Compound	Space group	System	Theory	Remark	Result
m-zirconia	-	Nb–vacancy complex (Nb(Zr)–V(O)), charge 0, spin 1/2, on the O site with 4 Zr at a mean 2.21 Å, about C1 symmetry, nucleus: O with 1 Nb at 2.17 Å and 3 Zr at 2.19 to 2.22 Å, 2.17 Å from the atom with the most spin	DD-PBE0 on HSE06 geometries	-	¹⁷O A_iso 1.93 MHz; uniaxial hyperfine constant b of the oxygen-17 nucleus (A∥ = a + 2b) -2.80 MHz; ¹⁷O C_Q 1.05 MHz; net spin within the atom's Voronoi cell 0.026 electrons
β-gallium oxide	C2/m	Sr at the Ga position (Sr(Ga)), charge 0, spin 1/2, on the Ga site with 6 O at a mean 2.00 Å, about C1 symmetry, nucleus: O with 2 Ga at 1.90 to 2.09 Å and 1 Sr at 2.39 Å, with the most spin	DFT-HSE06	a lower, rearranged state exists	¹⁷O A_iso -86.6 MHz; uniaxial hyperfine constant b of the oxygen-17 nucleus (A∥ = a + 2b) -101 MHz; ¹⁷O C_Q -10.4 MHz; η 0.77; net spin within the atom's Voronoi cell 0.657 electrons; s-projected spin magnetization within the atom's PAW sphere 0.015 electrons
alpha-Al2O3	R-3c	C on O's site next to Ge on Al's site, charge +1, spin 1, about C1 symmetry, nucleus: O with 4 Al at 1.86 to 2.04 Å, 2.57 Å from the atom with the most spin	r2SCAN on HSE06 geometries	in a test radical the isotropic part was over 25% off the all-electron value	¹⁷O A_iso -19.0 MHz; uniaxial hyperfine constant b of the oxygen-17 nucleus (A∥ = a + 2b) -6.59 MHz
HfZrO4	Pc	F on O's site next to Ga on Hf's site, polar orthorhombic phase, Hf and Zr in alternate (001) planes, charge +1, spin 1/2, on the O site with 2 Hf and 1 Zr at a mean 2.11 Å, about C1 symmetry, nucleus: O with 2 Hf at 2.01 to 2.21 Å and 1 Zr at 2.16 Å, 2.68 Å from the atom with the most spin	DD-PBE0 on HSE06 geometries	a lower, rearranged state exists	¹⁷O A_iso -7.38 MHz; uniaxial hyperfine constant b of the oxygen-17 nucleus (A∥ = a + 2b) -9.17 MHz; ¹⁷O C_Q 1.78 MHz; net spin within the atom's Voronoi cell 0.051 electrons
ferroelectric orthorhombic hafnium oxide	-	Y–H complex (Y(Hf)–Hᵢ), charge +1, spin 1/2, about C1 symmetry, nucleus: O with 2 Hf at 2.10 to 2.15 Å, 1 O at 2.36 Å and 1 Y at 2.39 Å, with the most spin	r2SCAN on HSE06 geometries	the electron may be partly the host's own; in a test radical the isotropic part was over 25% off the all-electron value	¹⁷O A_iso -76.0 MHz; uniaxial hyperfine constant b of the oxygen-17 nucleus (A∥ = a + 2b) -86.5 MHz